formula, symmetry, experiment, method, result
NaGdCu2F8, "I422, no. 97", -, Boltzmann equation in the hybrid HSE06, off-diagonal fraction κOD/κL at 300 K from phonon Boltzmann transport at the HSE06 level 24.22 %; HSE06 average phonon linewidth-to-frequency ratio at 300 K 5.4 %
perovskite CaTiO3, "Pnma, no. 62", thermal conductivity = 4.7 W/(m K) (298 K), Boltzmann equation in the hybrid HSE06, "off-diagonal fraction κOD/κL at 300 K from phonon Boltzmann transport at the HSE06 level 46.73 %; maximum-to-minimum directional phonon thermal conductivity ratio at 300 K from HSE06 1.1; lowest principal lattice thermal conductivity κ_lat at T = 300 K with the HSE06 hybrid functional 2.91 W/m·K; HSE06 average phonon linewidth-to-frequency ratio at 300 K 7.4 %; average κL at 300 K (HSE06, BTE) 3.01 W/m·K"
Gd4O4Se3, Amm2, -, Boltzmann equation in the hybrid HSE06, off-diagonal fraction κOD/κL at 300 K from phonon Boltzmann transport at the HSE06 level 5.00 %; HSE06 average phonon linewidth-to-frequency ratio at 300 K 1.6 %
Cu2CdSiTe2S2, "C2, no. 5", -, Boltzmann equation in the hybrid HSE06, "off-diagonal fraction κOD/κL at 300 K from phonon Boltzmann transport at the HSE06 level 2.15 %; maximum-to-minimum directional phonon thermal conductivity ratio at 300 K from HSE06 1.18; lowest principal lattice thermal conductivity κ_lat at T = 300 K with the HSE06 hybrid functional 3.09 W/m·K; HSE06 average phonon linewidth-to-frequency ratio at 300 K 3.0 %; average κL at 300 K (HSE06, BTE) 3.45 W/m·K"